DFT results

With HSE06, we obtain for NaInCr2O8 (space group C2/m) (keeping the NaGaCr2O8 lattice) a calculated band-gap energy of 3.84 eV.
With PBEsol, we obtain for CaGeTe2 (space group P4/mmm) an elastic tensor component C44 of 14.89 GPa, a VRH Poisson's ratio of 0.250, a longitudinal acoustic velocity (polycrystalline average) of 3.977 km/s, a shear sound speed (polycrystalline) of 2.295 km/s and a ΘD (elastic) of 247.5 K.
Calculations on Mn2NiPdAl4 (space group Pmmm) (under biaxial strain of +4.5% in the (001) plane) with PBEsol yield a V/N of 13.5 Å³ per atom.
With rev-vdW-DF2, we obtain for InBi2 (space group P6/mmm) (remark: doubtful) an average Fermi velocity of 10.22 10⁵ m/s.
Calculations on Ca6SO2Br6 (space group P-31m) with r2SCAN+D3(BJ) yield a hole conductivity effective mass (directional harmonic mean) of 1.164 m_e, a G_VRH of 13.45 GPa, an E_Hill of 34.68 GPa, an elastic tensor component C11 of 69.72 GPa and an elastic tensor component C12 of 27.38 GPa.
With LDA, we obtain for CdMg3Te4 (space group Pmm2) a hole conductivity effective mass (directional harmonic mean) of 0.337 m_e.
With rVV10, we obtain for 1T-Sc2CCl2 (space group P-3m1) a K0 of 50 GPa.
Calculations on FeCoMn (space group Pnma) with TM yield a calculated band-gap energy of 0.00 eV.
Calculations on CdMnSSe (space group Pmm2) with PBEsol yield a total magnetic moment per atom of 1.25 μB per atom.
With MACE-MPA-0 (machine-learned potential), we obtain for Ba3Sr2CaPd3Ag3 (space group C2) (+2% biaxial strain in the (100) plane) a V/N of 32.3 Å³ per atom.
Calculations on V3Fe4 (space group I4/mmm) with MACE-MPA-0 (machine-learned potential) yield an elastic tensor component C44 of 92.73 GPa, a VRH Poisson's ratio of 0.297, a longitudinal acoustic velocity (polycrystalline average) of 6.205 km/s, a shear sound speed (polycrystalline) of 3.336 km/s and a ΘD (elastic) of 481.8 K.
Calculations on VPt4Ni3Si4 (space group Pm) with r2SCAN yield a V/N of 13.0 Å³ per atom.
With PBEsol, we obtain for Pd5S5O3 (space group Cm) a N(E) within ~0.4 eV of EF of 0.439 states/eV per atom.
Calculations on Ba6NiCu (space group P-31c) with HSE06 yield a calculated band-gap energy of 0.00 eV.
Calculations on Sc6FeAl2 (space group P-62m) with r2SCAN yield a V/N of 20.9 Å³ per atom.
With GW (G0W0@HSE06), we obtain for CdHfSi2O7 (space group C2) an absorption edge at α = 10 μm⁻¹ of 7.728 eV, an optical reflectance for 589 nm light of 6.698 %, a refractive index at a wavelength of 589 nm of 1.698, an imaginary part of the refractive index at 589 nm of 0.000, a refractive index at a wavelength of 193 nm of 1.910 and an imaginary part of the refractive index at 193 nm of 0.000.